First-principles data

r2SCAN gives a free-standing 5.06 nm thick (110) film of cubic nickel monoaluminide [Pm-3m, #221] (decomposed using atomic-sphere projections, conduction along [001] at 300 K, film of 25 atomic planes) a fraction of the ballistic conductance carried by surface states (more than 75% of their weight within 5 Å of the surface) of 3 %.